Lu2Mo3Si4 in Pnma by r²SCAN => partial DOS of Lu 5d states at E_F per eV and Lu atom 0.18, partial DOS of Lu 4f states at E_F per eV and Lu atom 0.002, partial DOS of Mo 4d states at E_F per eV and Mo atom 0.49, partial DOS of Si 3p states at E_F per eV and Si atom 0.052
AlBr6Cs2Li in Fm-3m by r²SCAN+rVV10 => Al–Br nearest-neighbor distance 2.52 Å, Li–Br nearest-neighbor distance 2.77 Å, Cs–Br nearest-neighbor distance 3.74 Å
Sr2Ir2In in Immm by r²SCAN => ΔH_f -0.43 eV atom⁻¹
Bi2LiO6Pa in P2_1/c by r²SCAN => energy above hull (E_hull) 85 meV/atom, energy of cohesion 5.22 eV atom⁻¹, crystal density 7.91 g/cc, spin-orbit-corrected formation energy per atom -2.188 eV atom⁻¹
Bi4GeY5 in I4/m by r²SCAN+rVV10 => ρλ product along the least favorable axis 37.2 ×10⁻¹⁶ Ω m²
AlSn8Sr4 in Pmm2 by r²SCAN => average volume per atom 31.6 Å^3/atom
PdF2 in P21/c by HSE06 => theoretical smallest direct band-gap energy E_g,dir 2.83 eV, theoretical band gap with SOC 2.66 eV
Mn5O24P6W in P1 by r²SCAN+U => single-crystal elastic constant C44 38.3 GPa, single-crystal elastic constant C55 37.2 GPa, single-crystal elastic constant C66 44.8 GPa, single-crystal elastic constant C14 -6.6 GPa, single-crystal elastic constant C15 -7.1 GPa, single-crystal elastic constant C16 0.6 GPa